TASK run on O vacancy with added N near the amorphous HfO2/amorphous In2O3 interface, a-HfO2 side of interface 1, d = 5.4 Å (remark: one site in one model; a metastable level in HSE06; the defect moves or rebonds away from this site; includes a wider rearrangement of the stack; the same calculation in HSE06 missed its lab check) finished: +2/+1 trap level above the valence band edge of amorphous In2O3 = 0.79 eV, +1/0 trap level above the valence band edge of amorphous In2O3 = 1.58 eV